Calculated properties

Task: estimate the DFT (r2SCAN) result for InAs (F-43m) (shear plane (111), shear direction [11-2], constant isotropic confining pressure 4 GPa, all other stresses relaxed, stress and strain zeroed after pressurization).
Answer: minimum In–As distance at maximum stress among atoms that are neighbors in the unstrained crystal 2.59 Å and maximum In–As bond length at peak stress (bonds as defined in the unstrained crystal) 2.64 Å

Task: estimate the r²SCAN+rVV10 on rev-vdW-DF2 geometries result for an ordered monolayer of the sulfonic acid C8H18O3S (R-SO3H → RSO3* + H*, R = octyl, H* on a surface anion) on clean GaN(10-10) surface (4.06 molecules/nm², 2 per cell) (remark: not checked against measurements).
Answer: energy change per molecule on reaction of the gas with the uncoated surface (negative if energy is released) -4.35 eV

Q: What does HSE06 on r²SCAN geometries give for an In atom (bonded to 6 O at 2.09 to 2.37 Å) in amorphous In-Ga oxide (In:Ga = 1:2) (defect-free, quenched sample 4) (remark: such values missed their lab check, which had only other elements; a learned potential made the glass)?
A: The C_Q(¹¹⁵In) is -318 MHz.

Task: estimate the HSE06-D3(BJ) on r²SCAN+rVV10 geometries result for a bilayer of HfSSe (Se-Hf-S from the bottom) on ZrS2 in AbC BcA stacking (sites lettered from the bottom, anions in capitals, strained to a common lattice) (remark: not checked against measurements; sensitive to the layer spacing, which this method didn't relax).
Answer: stacking energy relative to AbC AbC 35.70 meV per unit cell

Task: estimate the HSE06+D3(BJ) result for H_i near the a-HfO2/1L-WS2 interface (on the a-HfO2 side, 5.6 Å from interface 2, bonds: 1 O at charge +1, 3 Hf at charge -1) (remark: one site in one model; the H stays a proton, with its electrons on the stack's own atoms; this method missed its lab check).
Answer: isotropic hyperfine coupling constant A_iso of the 177Hf nucleus with the most spin density, charge state 0 55.5 MHz

Q: What does PBEsol on r²SCAN geometries give for Ca diffusion via vacancies in Mo3Si (Pm-3n) (at a Mo lattice site with a paired Mo vacancy, rich limits bounded by the pure elements or by spontaneously forming vacancies, no competing compounds included) (remark: the same calculation in r2SCAN missed its lab check; diffusion in real samples may be far faster)?
A: The Mo-rich activation energy for diffusion via equilibrium vacancies is 4.98 eV and the Si-rich activation energy for diffusion via equilibrium vacancies is 4.49 eV.

Task: estimate the DD-RSH-CAM result for Au incorporated on the Ge sublattice (Au_Ge) in ordered GeSe0.25S0.75 (P-1) (ordered alloy, Wyckoff 2i, site coordination 2 S + 1 Se, d_avg = 2.48 Å).
Answer: nearest-neighbour Au–Ge distance, charge state -3 2.54 Å and displacement of Au from the lattice site in charge state -3 0.61 Å

Task: estimate the PBEsol on r²SCAN geometries result for Sc diffusion via vacancies in Ta2N (P-31m) (substitutional on the Ta site, paired with V_Ta) (remark: the same calculation in r2SCAN missed its lab check).
Answer: Q at fixed vacancy concentration 3.76 eV

Task: estimate the DFT (r2SCAN) result for Cl substituting for Ni at the coincidence interface of Si-terminated NiSi2(111) with Si-terminated 3C-SiC(111) (one solute atom per 1.13 nm², matched at 9:13 surface cells, rotated by 13.9°, SiC strained by 2.9% and 2.9%) (remark: not checked against measurements; an idealized interface, with no sites tried inside the SiC; the conductor would break within itself first).
Answer: bulk-to-free-surface segregation energy of a substitutional solute, bulk NiSi2 to NiSi2 fracture surface (negative ⇒ segregation favoured) -5.58 eV

Q: What does hybrid DFT (HSE06) give for Ag on Mg's site in MgZnSe2 (P-4m2) (an ordered alloy, with the pure elements as reservoirs) (remark: a lower state may be missing; not checked against measurements)?
A: The midgap formation energy is 2.88 eV, the stable charge state q at midgap EF is -1 e, the energy of formation for net charge +1 with the electron chemical potential at the VBM is 3.40 eV, the energy of formation for net charge 0 with the electron chemical potential at the VBM is 3.60 eV and the energy of formation for net charge -1 with the electron chemical potential at the VBM is 4.35 eV.

Task: estimate the optB88-vdW//rev-vdW-DF2 result for the Co–Cl bond cleavage CoCl* → Co* + Cl* on the Co/Si-terminated (110) face of CoSi2 (remark: this method puts whole depositions too far uphill).
Answer: surface reaction energy ΔE, each adsorbate in its own cell -0.54 eV

Q: What does PBEsol on HSE06+D3(BJ) geometries give for an O dangling bond (backed by two Al) with F in place of the O (charge 0; 2.0 Å into the amorphous Al2O3 from the interface; nearest its centre are F at 0.0 Å, Al at 1.8 Å and Al at 2.0 Å) in a stack of a-Al2O3 on monolayer MoS2 (remark: atoms' shifts narrowly missed their lab check; one small model of the interface)?
A: The defect-induced initial-state O 1s CLS of a single atom at 3.5 Å from the centre of the defect is 0.00 eV, the defect-induced initial-state O 1s CLS of a single atom at 3.6 Å from the centre of the defect is 0.07 eV, the defect-induced initial-state S 2p CLS of a single atom at 3.7 Å from the centre of the defect is -0.09 eV and the defect-induced initial-state Al 2p CLS of a single atom at 3.8 Å from the centre of the defect is 0.00 eV.

Task: estimate the DFT (r2SCAN) result for a free-standing 1.34 nm thick (001) film of Cu3Al (Pmmn) (with the a axis shorter than b, 12 atomic layers, both faces Al/Cu-terminated and cut 0.77 Å above the next Cu layer, 300 K, current along [010]) (remark: not checked against measurements).
Answer: ballistic conductance per unit width for a Fermi level shift of -0.2 eV 13.2 G₀/nm, ballistic conductance per unit width for a Fermi level shift of -0.1 eV 12.4 G₀/nm, ballistic conductance per unit width for a Fermi level shift of +0.1 eV 13.8 G₀/nm and ballistic conductance per unit width for a Fermi level shift of +0.2 eV 14.0 G₀/nm

Task: estimate the DFT (r2SCAN) result for a threefold-coordinated Si with two C and one O neighbours near the SiO2/3C-SiC(001) interface (0.8 Å into the 3C-SiC from interface 1, total charge 0, reaction: Si• + H2O → Si-OH + H) (remark: one path at one site in one model; the bonds that change differ from those named; a higher saddle may be missing; more than one step, with one saddle converged; not checked against measurements).
Answer: activation energy of the forward reaction 2.35 eV

Q: What does rev-vdW-DF2 give for a 3-atom bismuth cluster adsorbed on the hydrogen-passivated 4H-SiC(0001) surface (one H per outermost Si) (lowest total energy among the structures sampled, no cluster-surface reaction) (remark: the same calculation in r2SCAN+rVV10 missed its lab check)?
A: The energy released per atom on forming the adsorbed cluster from free gas-phase atoms (positive if exothermic) is 1.87 eV.

Task: estimate the HISS result for a vacancy on the Ga sublattice complexed with Si incorporated on the Ga sublattice (V_Ga–Si_Ga) in InGaZnO4 (P2/m) (cation-ordered cell, M = 1 μB at charge -1, M = 0 μB at charge -2, metastable structure in charge state -1) (remark: one charge is never the lowest (negative U); such barriers missed their lab check, and real ones can be far lower).
Answer: classical activation energy for electron capture at charge -1, from the CC diagram 0.09 eV, Marcus barrier for electron capture in charge state -1 0.14 eV and Marcus-theory energy barrier to hole capture, initial charge -2 0.07 eV